Crystal, Space group, Method, Main component V_zz of the EFG tensor at Ti [×10²¹ V/m²], EFG asymmetry (Ti), Magnitude of the Ti quadrupole coupling constant [MHz], Frequency of the uppermost Ti NQR line [MHz], Main component V_zz of the EFG tensor at Pd [×10²¹ V/m²], EFG asymmetry (Pd)
Al2Cu3PdTi2, P-4m2, r²SCAN, -1.02, 0.90, 6.09, 1.19, -0.87, 0.00